Computed values

With HSE06+SOC, we obtain for P for Si in plane 1 (site 1, with 2 Pt and 2 Si as neighbours) at a contact of amorphous Pt0.50Si0.50 on Si, sample 2 a segregation energy E_seg from the bulk of -0.97 eV and an electron injection barrier shift of -0.136 eV.
Calculations on oxygen on a monolayer of Re on Rh on Re(0001) at -1% strain with r2SCAN (our DFT code, free layers: 2, layers: 4) yield an O adatom adsorption energy (1/4 ML) of -3.73 eV and an out-of-plane O vibration frequency at 1/4 monolayer of 531 cm^-1.
With r2SCAN, we obtain for the (101̄1) ruthenium grain boundary containing an interstitial phosphorus impurity in cavity 2 a per-defect segregation energy of 0.0800 eV, a grain boundary formation energy of 0.66 J/m^2 and an excess volume ΔV/A of 1.22 angstrom.
Calculations on a 2-fold supercell of the Σ7(123) GB in Cu with S_i in void 3 and C_Cu at the tight site with r2SCAN (our DFT code, on a learned potential's structure, mesh ang: 45) yield a per-defect segregation energy of -0.66 eV and a grain boundary formation energy of 0.51 J/m^2.
With r2SCAN (VASP, free layers: 2, k points: 12, layers: 4), we obtain for atomic oxygen on an Al monolayer on Ir/Al(111) an O adatom adsorption energy (1/4 ML) of -4.81 eV and a change in work function at a coverage of 1/4 monolayer of 0.14 eV.
Calculations on germanium diffusion along the Si³⁺–O–Si⁴⁺ bridge (no. 1, bond angle 118°) in SiO₂/Si(001) interface model A with HSE06 yield an energy of formation relative to the atom in the silicon crystal of 4.34 eV, a reaction energy of the hop of 0.430 eV and an E_m of 0.45 eV.
With HSE06+SOC, we obtain for C substituting for Si in atomic layer 2 of the interface between amorphous Ti₀.₅₀Si₀.₅₀ and Si (site 4, coordinated by 3 Ti and 3 Si, sample 14) a segregation energy E_seg from the bulk of 0.11 eV and an electron injection barrier shift of 0.219 eV.
With r2SCAN, we obtain for Sb for Si in plane 2 (site 2, with 1 Ti and 4 Si as neighbours) at a contact of amorphous Ti0.50Si0.50 on Si, sample 26 an excess volume introduced by the dopant of 10.5 Å^3, a post-dopant-removal residual energy of 0.00018 eV and an absolute value of the volume change that persists after the dopant is removed of 0.20 Å^3.
With r2SCAN (VASP, on a learned potential's structure, spin orbit: False), we obtain for arsenic diffusion via the Si⁰–Si²⁺–O pathway at the +1.0% strained SiO₂/Si(110) interface (model E, entry 30, d(Si–Si) = 2.35 Å, ∠Si–O–Si = 138°) an E_m of 0.71 eV.
Calculations on the second variant of the Σ17(410) grain boundary in copper with carbon occupying interstice 2 with r2SCAN yield a per-defect segregation energy of -0.57 eV and an excess volume ΔV/A of 0.466 angstrom.
Calculations on O₂ on the oxygen-precovered (0001) surface of ruthenium (3/4 monolayer O) with r2SCAN (VASP) yield an E_act (O₂ diss.) of 0.39 eV, a dissociative adsorption energy of O₂ of -3.27 eV and a φ of the starting surface before O₂ is added of 6.41 eV.
Calculations on Al_Si at the a-Ti₀.₃₃Si₀.₆₇/Si contact (plane 2, site 1, 4 Si neighbours, sample 2) with HSE06+SOC yield a segregation energy E_seg from the bulk of -0.45 eV and an electron injection barrier shift of 0.152 eV.
Calculations on the W Σ3(112) grain boundary with P substituted at the loose site with r2SCAN (our DFT code, on a learned potential's structure, mesh ang: 24) yield a per-defect segregation energy of -0.96 eV.
With PET-MAD (a learned potential), we obtain for oxygen on a monolayer of Al on Nb(110) at -3% strain an O adatom adsorption energy (1/4 ML) of -5.50 eV, an adsorption energy E_ads of the O added between 1/4 and 1/2 ML of -5.44 eV, an O adsorption energy (θ = 1/2 → 1 ML) of -6.09 eV and an out-of-plane O vibration frequency at 1/4 monolayer of 353 cm^-1.
Calculations on O/Fe(1 ML)/Cu(111) with BEEF-vdW (VASP) yield an O adatom adsorption energy (1/4 ML) of -3.15 eV and an out-of-plane O vibration frequency at 1/4 monolayer of 462 cm^-1.
With r2SCAN (VASP, on a learned potential's structure, coarse mesh), we obtain for a Σ27(552) CSL boundary in elemental Mo a grain boundary formation energy of 2.287 J/m^2.